Simulation summary

formula  symmetry  method  result
Hf2 Rh3 Zn2  C2/m  DFT-r2SCAN  plasma energy ħω_p 4.03 eV; square root of the mean-square Fermi velocity 5.32 ×10⁵ m/s; resistivity–mean free path product (ρλ) 17.4 ×10⁻¹⁶ Ω m²; lowest plasma frequency ω_p 3.96 eV; ħω_p (max) 4.17 eV; ρλ product along the best axis 16.1 ×10⁻¹⁶ Ω m²
Ag1 Au6 Cu1  P4/mmm  DFT-r2SCAN  plasma energy ħω_p 7.61 eV; square root of the mean-square Fermi velocity 11.7 ×10⁵ m/s; resistivity–mean free path product (ρλ) 10.4 ×10⁻¹⁶ Ω m²; lowest plasma frequency ω_p 7.44 eV; ħω_p (max) 7.70 eV; ρλ product along the best axis 10.3 ×10⁻¹⁶ Ω m²
Ba2 Bi1 O6 Rh1  Fm-3m  DFT-r2SCAN  plasma energy ħω_p 1.60 eV; square root of the mean-square Fermi velocity 1.73 ×10⁵ m/s; resistivity–mean free path product (ρλ) 44.8 ×10⁻¹⁶ Ω m²; transport spin polarization -4 %
Al2 Eu1 Pd3  P6/mmm  DFT-r2SCAN  plasma energy ħω_p 4.55 eV; square root of the mean-square Fermi velocity 5.67 ×10⁵ m/s; resistivity–mean free path product (ρλ) 16.9 ×10⁻¹⁶ Ω m²; lowest plasma frequency ω_p 2.53 eV; ħω_p (max) 7.03 eV; ρλ product along the best axis 8.52 ×10⁻¹⁶ Ω m²
Ge1 Hf4 Zn1  P4/mcc  DFT-r2SCAN  plasma energy ħω_p 3.21 eV; square root of the mean-square Fermi velocity 3.01 ×10⁵ m/s; resistivity–mean free path product (ρλ) 15.6 ×10⁻¹⁶ Ω m²; lowest plasma frequency ω_p 2.66 eV; ħω_p (max) 4.08 eV; ρλ product along the best axis 10.1 ×10⁻¹⁶ Ω m²
La5 Sc1 Se6  C2/m  r2SCAN+rVV10  plasma energy ħω_p 4.49 eV; square root of the mean-square Fermi velocity 5.62 ×10⁵ m/s; resistivity–mean free path product (ρλ) 14.7 ×10⁻¹⁶ Ω m²; lowest plasma frequency ω_p 4.38 eV; ħω_p (max) 4.67 eV; ρλ product along the best axis 13.9 ×10⁻¹⁶ Ω m²
Ga4 La1 Na1  P-6m2  DFT-r2SCAN  plasma energy ħω_p 1.10 eV; square root of the mean-square Fermi velocity 4.63 ×10⁵ m/s; resistivity–mean free path product (ρλ) 203 ×10⁻¹⁶ Ω m²; lowest plasma frequency ω_p 1.09 eV; ħω_p (max) 1.13 eV; ρλ product along the best axis 180 ×10⁻¹⁶ Ω m²
B1 Ba1 Ge1 Rh3  Cmcm  DFT-r2SCAN  plasma energy ħω_p 2.03 eV; square root of the mean-square Fermi velocity 2.92 ×10⁵ m/s; resistivity–mean free path product (ρλ) 38.8 ×10⁻¹⁶ Ω m²; lowest plasma frequency ω_p 1.71 eV; ħω_p (max) 2.23 eV; ρλ product along the best axis 34.6 ×10⁻¹⁶ Ω m²
Hf3 Sc13  Amm2  DFT-r2SCAN  plasma energy ħω_p 1.87 eV; square root of the mean-square Fermi velocity 2.01 ×10⁵ m/s; resistivity–mean free path product (ρλ) 32.2 ×10⁻¹⁶ Ω m²; lowest plasma frequency ω_p 1.56 eV; ħω_p (max) 2.11 eV; ρλ product along the best axis 25.8 ×10⁻¹⁶ Ω m²
Pd3Pt4Au2  P3m1  DFT-r2SCAN  plasma energy ħω_p 6.27 eV; square root of the mean-square Fermi velocity 4.64 ×10⁵ m/s; resistivity–mean free path product (ρλ) 6.87 ×10⁻¹⁶ Ω m²; lowest plasma frequency ω_p 4.68 eV; ħω_p (max) 6.93 eV; ρλ product along the best axis 5.38 ×10⁻¹⁶ Ω m²
Mg2 Sc4 Zr1  Cmmm  DFT-r2SCAN  plasma energy ħω_p 2.40 eV; square root of the mean-square Fermi velocity 2.42 ×10⁵ m/s; resistivity–mean free path product (ρλ) 22.5 ×10⁻¹⁶ Ω m²; lowest plasma frequency ω_p 1.33 eV; ħω_p (max) 2.99 eV; ρλ product along the best axis 15.0 ×10⁻¹⁶ Ω m²
Ni2 Pd2 Sb4 Zr3  Pm  DFT-r2SCAN  plasma energy ħω_p 1.28 eV; square root of the mean-square Fermi velocity 2.07 ×10⁵ m/s; resistivity–mean free path product (ρλ) 68.3 ×10⁻¹⁶ Ω m²; lowest plasma frequency ω_p 0.81 eV; ħω_p (max) 1.59 eV; ρλ product along the best axis 52.4 ×10⁻¹⁶ Ω m²
TiMo2Se2S4  P3m1  r2SCAN+rVV10  plasma energy ħω_p 0.35 eV; square root of the mean-square Fermi velocity 1.59 ×10⁵ m/s; resistivity–mean free path product (ρλ) 720 ×10⁻¹⁶ Ω m²; lowest plasma frequency ω_p 0.20 eV; ħω_p (max) 0.40 eV; ρλ product along the best axis 550 ×10⁻¹⁶ Ω m²
Cu1 Fe2 O12 P3  C2/c  r2SCAN+U  plasma energy ħω_p 0.76 eV; square root of the mean-square Fermi velocity 1.07 ×10⁵ m/s; resistivity–mean free path product (ρλ) 98.2 ×10⁻¹⁶ Ω m²; lowest plasma frequency ω_p 0.53 eV; ħω_p (max) 0.99 eV; ρλ product along the best axis 63.2 ×10⁻¹⁶ Ω m²
Fe2Pt8Ag  C2/m  DFT-r2SCAN  plasma energy ħω_p 3.56 eV; square root of the mean-square Fermi velocity 3.39 ×10⁵ m/s; resistivity–mean free path product (ρλ) 15.8 ×10⁻¹⁶ Ω m²; lowest plasma frequency ω_p 3.35 eV; ħω_p (max) 3.69 eV; ρλ product along the best axis 14.3 ×10⁻¹⁶ Ω m²
Ti2CuAl3  R-3m  DFT-r2SCAN  plasma energy ħω_p 3.47 eV; square root of the mean-square Fermi velocity 4.22 ×10⁵ m/s; resistivity–mean free path product (ρλ) 17.8 ×10⁻¹⁶ Ω m²; lowest plasma frequency ω_p 3.33 eV; ħω_p (max) 3.74 eV; ρλ product along the best axis 15.1 ×10⁻¹⁶ Ω m²